First-principles data

Crystal	Symmetry	Case	Method	Remark	Result
monoclinic GaAlNSb	P2/m, #10	-	GGA-PBEsol	doubtful	DOS near E_F (about ±0.2 eV) 0.240 states/eV per atom
tetragonal RhAu8	I4/mmm, #139	[001] axis strained uniaxially by +3%	PET-OMat-S (machine-learned potential)	-	E(ε) − E(0) 1.355 meV per atom; applied uniaxial stress (σ > 0 for tension) 0.968 GPa
Sr2Au2PAs	P-6m2	-	r²SCAN	-	formation enthalpy -1.06 eV per atom
trigonal Al2WO6	P-31m, #162	-	PET-OMat-S+D3(BJ) (machine-learned potential)	-	V/N 9.5 A^3/atom